DFT results

- trigonal CuScO (copper scandium oxide) (P3, no. 143): DFT-r2SCAN density 5.25 g cm⁻³, E$_{compound}$ − E$_{competing}$ phases 114 meV atom⁻¹, cohesive energy E$_{c}$ 5.72 eV per atom, total DOS at the Fermi energy 0.26 per eV per atom
- InNbF8 (P2/c): r²SCAN+rVV10 calculated electronic band gap 5.65 eV
- trigonal Fe$_{2}$I$_{3}$Te (P3m1, no. 156): DFT-HSE06 calculated lowest direct bandgap 1.50 eV, density 4.59 g cm⁻³, E$_{compound}$ − E$_{competing}$ phases 129 meV atom⁻¹
- MoO (R-3m): DFT-r2SCAN E$_{f}$ -1.24 eV per atom
- monoclinic Sr$_{2}$YCoO$_{5}$ (strontium yttrium cobalt oxide) (C2/m, no. 12): r²SCAN+U magnetic moment per atom 0.00 Bohr magnetons per atom
- orthorhombic NiSi$_{3}$ (nickel silicide) (Cmcm, no. 63), NM calculation: DFT-r2SCAN E$_{f}$ -0.17 eV per atom
- CuNiCoSnS<sub>4</sub> (No. 82): r²SCAN+rVV10 E$_{f}$ -0.43 eV per atom
- triclinic MgO$_{4}$P (P$\bar{1}$, no. 2), NM calculation: r²SCAN+U calculated lowest direct bandgap 4.75 eV
- tetragonal intermetallic TiMo$_{3}$Sn$_{2}$ (P4/mbm, no. 127): DFT-r2SCAN mean atomic volume 18.9 Å^3/atom
- VNiSi2 (Pnma): DFT-r2SCAN mean atomic volume 12.1 Å^3/atom
- monoclinic TaWCo$_{4}$B$_{2}$ (tantalum tungsten cobalt boride) (P2$_{1}$/m, no. 11): DFT-r2SCAN E$_{f}$ -0.30 eV per atom
- triclinic Cu$_{5}$FTe$_{2}$ (P$\bar{1}$, no. 2): r²SCAN+rVV10 E$_{f}$ -0.36 eV per atom
- Ge2As2Te5 (P-3m1): r²SCAN+D4 shear modulus μ 20 GPa, modulus of elasticity in tension 48 GPa
- tetragonal intermetallic MgAu (I4$_{1}$/amd, no. 141): DFT-r2SCAN bulk modulus B 94 GPa
- tetragonal B$_{2}$BaC$_{2}$ (I4/mcm, no. 140): DFT-HSE06 calculated lowest direct bandgap 0.88 eV
- monoclinic SnSi$_{3}$ (tin silicide) (P2/m, no. 10): DFT-r2SCAN mean atomic volume 23.6 Å^3/atom
- orthorhombic Fe$_{2}$GeO$_{5}$(010) surface (Pnnm, no. 58): DFT-r2SCAN ionization energy 6.94 eV
- monoclinic Ga$_{3}$CrTe$_{6}$ (gallium chromium telluride) (P2$_{1}$/m, no. 11): r²SCAN+rVV10 (remark: the magnetic order is undecided) highest magnetic moment on any atom 3.27 μ_B, magnetization 0.13 T, absolute DOS spin polarization at E$_{F}$ 57 %, magnetic energy difference ΔE = E$_{other}$ − E$_{FM}$ (lowest-energy other order) 0.0 meV per magnetic atom
- triclinic CCu$_{6}$F$_{4}$O$_{22}$Si$_{8}$ (P$\bar{1}$, no. 2): r²SCAN+U+rVV10 shear modulus μ 24 GPa, modulus of elasticity in tension 61 GPa
- Sn4Ge (Imma): DFT-r2SCAN bulk modulus B 47 GPa
- hexagonal NaBaP (sodium barium phosphide) (P6$_{3}$/mmc, no. 194): DFT-r2SCAN shear modulus μ 25 GPa, modulus of elasticity in tension 60 GPa
- NdAlBi2 (P3): r²SCAN+rVV10 E$_{f}$ -0.55 eV per atom
- monoclinic Ba$_{2}$Ca$_{3}$O$_{5}$ (barium calcium oxide) (C2/m, no. 12): DFT-r2SCAN E$_{f}$ -2.98 eV per atom
- orthorhombic GeNiO$_{4}$Zn (Imma, no. 74): r²SCAN+U calculated electronic band gap 1.84 eV
- triclinic F$_{4}$Fe$_{3}$GaO$_{4}$ (P1, no. 1): r²SCAN+U E$_{f}$ -2.19 eV per atom
- orthorhombic Al$_{2}$TiS$_{4}$ (aluminum titanium sulfide) (Pnma, no. 62): r²SCAN+rVV10 highest magnetic moment on any atom 1.38 μ_B, magnetization 0.00 T, magnetic energy difference ΔE = E$_{other}$ − E$_{FM}$ (lowest-energy other order) -39 meV per magnetic atom
- monoclinic wolframite-type cupric tungstate: r²SCAN+U E$_{f}$ -1.73 eV per atom; vs measured: CuWO4 (P-1): formation enthalpy = -1105 kJ/mol, or -1.9088 eV/atom (298 K)
- BCN (P2/m): DFT-r2SCAN magnetic moment per atom 0.00 Bohr magnetons per atom
- orthorhombic intermetallic V$_{9}$InSn$_{2}$ (Cmcm, no. 63): DFT-PBEsol E$_{f}$ -0.04 eV per atom
- CuIn2Ge2N5 (Cc): DFT-r2SCAN mean atomic volume 12.7 Å^3/atom
- Li3Ga3Ge2Si (P-4m2): DFT-r2SCAN bulk modulus B 61 GPa
- tetragonal intermetallic NiPd$_{2}$ (P4/mmm, no. 123): DFT-r2SCAN highest magnetic moment on any atom 1.04 μ_B, magnetization 0.45 T, absolute DOS spin polarization at E$_{F}$ 71 %, magnetic energy difference ΔE = E$_{other}$ − E$_{FM}$ (lowest-energy other order) 10 meV per magnetic atom